In incorporated on the Cd sublattice (site 6 of 8) in ordered CdSe0.375Te0.625 (space group Pm) (In doping level: 12.5%) was studied in rSCAN, where its calculated gap between filled and empty levels equals 0.000 eV. Sb incorporated on the Si sublattice (site 1 of 2) in NaSi (sodium silicide) (space group C2/c) (1 out of 16) was studied in DFT-PBE, where its calculated gap between filled and empty levels equals 0.000 eV. Within DFT-HSE06, Ge incorporated on the Bi sublattice in Na3BiO4 (space group P2/c) (1 out of 4) is found to have a calculated gap between filled and empty levels of 2.266 eV, a net spin moment of the cell of 1 μB and a largest spin moment on one atom of 0.425 μB. Within PBE+D3(BJ), Si substituting for P in Al2NP (space group P3m1) (11.1% Si) is found to have a calculated gap between filled and empty levels of 0.000 eV. A neutral As vacancy (next to 1 Ga and 3 In) in InGa5As2Sb4 (space group P3m1) (supercell of 36 atoms) was studied in DFT-r2SCAN, where its calculated gap between filled and empty levels equals 0.000 eV. Within PBE0@PBE, a neutral As-on-Al antisite (next to 2 As and 2 P) in ordered AlP0.25As0.75 (space group Pmm2) (supercell of 32 atoms) is found to have a calculated gap between filled and empty levels of 1.262 eV. A neutral Te-on-Ga antisite (site 3 of 3) in a sheet of GaTe (gallium telluride) (supercell of 36 atoms) was studied in HSE03, where its calculated gap between filled and empty levels equals 0.792 eV, its net spin moment of the cell equals 1 μB and its largest spin moment on one atom equals 0.200 μB. A neutral Ga vacancy (site 2 of 2) in ordered In0.25Ga0.5Al0.25Sb (space group Pmm2) (in-plane biaxial strain of -1.6%, (001)-oriented ({001} in the tetragonal setting), supercell size 32 atoms) was studied in DFT-PBEsol, where its calculated gap between filled and empty levels equals 0.000 eV. Hg incorporated on the In sublattice in ordered In0.25Al0.75As0.25Sb0.75 (space group R3m) (1 out of 4) was studied in DFT-r2SCAN (remark: doubtful: the moment doesn't fit the electron count, so bands are partly filled on this k-mesh), where its calculated gap between filled and empty levels equals 0.000 eV. Ga incorporated on the Sn sublattice (4-fold site) in SnSi2CGe2 (space group P3m1) (Ga doping level: 25%) was studied in WC, where its calculated gap between filled and empty levels equals 0.000 eV. Pb incorporated on the Ga sublattice (site 1 of 2) in In2GaP3 (space group P3m1) (1 out of 6) was studied in DFT-PBEsol, where its calculated gap between filled and empty levels equals 0.000 eV. Al16As4PN11 (space group I-42m) was studied in HSEsol, where its calculated gap between filled and empty levels equals 0.000 eV.